DFT results

HCl on the bare (111) surface of bixbyite In2O3, coverage 0.56 per nm², intact
functional: r2SCAN+rVV10
remark: at best metastable, as a reacted form is lower in r2SCAN+rVV10
net QTAIM charge of the adsorbate: 0.02 e
vacuum level shift upon adsorption: -0.16 eV